TiW2Al [P4/mmm]
functional: DFT (r2SCAN)
elastic Debye temperature: 366.5 K